Computed values

tetragonal Zr2Sn (I4/mcm)
functional: PET-OMat-S (machine-learned potential)
formation energy per atom: -0.44 eV atom⁻¹

monoclinic In2SnGeTe4 (P2/m)
functional: r²SCAN
formation energy per atom: -0.24 eV atom⁻¹

orthorhombic YbCeSe3 (Cmcm)
functional: PET-OMat-S (machine-learned potential)
formation energy per atom: -1.85 eV atom⁻¹

rhombohedral ZrTeHI (R3m), 2D sheet, 1-layer-thick film
functional: HSE06+D3(BJ)
remark: doubtful: it includes the strain energy of another functional's geometry
formation energy per atom: -0.98 eV atom⁻¹

orthorhombic La3Ag3Ga6Al2In (F222)
functional: MACE-MPA-0 (machine-learned potential)
formation energy per atom: -0.50 eV atom⁻¹

In2Al5P4Sb3 (Cm)
functional: PET-OMat-S+D3(BJ) (machine-learned potential)
formation energy per atom: -0.24 eV atom⁻¹

tetragonal Y5Pd4In (P4/mmm)
functional: N12
remark: doubtful: it includes the strain energy of another functional's geometry
formation energy per atom: -0.74 eV atom⁻¹

orthorhombic Cs2GeF2BrCl3 (Fmm2)
functional: rMS-RPBEl
remark: doubtful: it includes the strain energy of another functional's geometry
formation energy per atom: -1.73 eV atom⁻¹

orthorhombic Sc3Fe2RuSi3 (Amm2)
functional: OFR2
remark: doubtful: it includes the strain energy of another functional's geometry
formation energy per atom: -0.70 eV atom⁻¹

Ca2RhAl (R3m)
functional: r²SCAN
formation energy per atom: -0.50 eV atom⁻¹

trigonal InGeS3 (P-31m)
functional: PBEsol+D3(BJ)
formation energy per atom: -0.57 eV atom⁻¹

orthorhombic Au6Ag5Ge (Immm)
functional: PBEsol
formation energy per atom: -0.03 eV atom⁻¹

orthorhombic ZrAuGa (Pnma)
functional: PET-OMat-S (machine-learned potential)
formation energy per atom: -0.60 eV atom⁻¹

Ti2W2AlC3 (P63mc)
functional: TPSS
formation energy per atom: -0.56 eV atom⁻¹

Mg5Hf3 (P4/mmm)
functional: PET-OMat-S (machine-learned potential)
formation energy per atom: 0.01 eV atom⁻¹

Cu4InSb (F-43m)
functional: PBEsol
formation energy per atom: 0.05 eV atom⁻¹

IrP2 (P21/c)
functional: HSE06
formation energy per atom: -0.92 eV atom⁻¹

R-Nb2O5 (C2/m)
functional: r²SCAN
formation energy per atom: -2.88 eV atom⁻¹
measured: Nb2O5 (phase not stated): formation enthalpy = -463.2 kcal/mol, or -2.869 eV/atom (298 K)

rhombohedral gallium antimonide (R-3m)
functional: HSE06
remark: doubtful: it includes the strain energy of another functional's geometry
formation energy per atom: -0.16 eV atom⁻¹
measured: GaSb (F-43m): formation enthalpy = -41.86 kJ/mol (298 K)

monoclinic CuTe2Se2 (C2/c)
functional: r²SCAN
remark: doubtful: it includes the strain energy of another functional's geometry
formation energy per atom: 0.00 eV atom⁻¹

hexagonal Hf4ZnAlN2 (P-6m2)
functional: MS0
remark: doubtful: it includes the strain energy of another functional's geometry
formation energy per atom: -1.06 eV atom⁻¹

MnP-type molybdenum monoarsenide
functional: optB88-vdW
formation energy per atom: -0.14 eV atom⁻¹

trigonal NiTeS (P3m1), 2D sheet, 1-layer-thick film
functional: LDA
remark: doubtful: it includes the strain energy of another functional's geometry
formation energy per atom: -0.14 eV atom⁻¹

orthorhombic Cd3Mg2S4Se (Imm2)
functional: WC
remark: doubtful: it includes the strain energy of another functional's geometry
formation energy per atom: -0.89 eV atom⁻¹